DFT results

With r2SCAN+rVV10, we obtain for a free-standing (110) film of 8 cation layers cut from monoclinic (P21/c) HfO2 (in-plane lattice relaxed, with areas as cut, bare) (remark: not checked against measurements) a surface energy (mean of both faces) of 1.86 J/m2, an energy relative to the bulk monoclinic (P21/c) phase of 551.1 meV per cation and a magnitude of the difference between its faces' vacuum levels of 0.01 eV.